First-principles data

Q: What does r2SCAN meta-GGA give for hexagonal BeO (beryllium oxide) (#186) (wurtzite structure, in tension along [2-1-10], other stresses relaxed)?
A: The separation of the beryllium–oxygen neighbours most extended by the load at 12.5% applied tensile strain is 1.748 Å, the separation of the beryllium–oxygen neighbours most extended by the load at 15% applied tensile strain is 1.771 Å, the separation of the beryllium–oxygen neighbours most extended by the load at 17.5% applied tensile strain is 1.796 Å and the separation of the beryllium–oxygen neighbours most extended by the load at 20% applied tensile strain is 1.820 Å.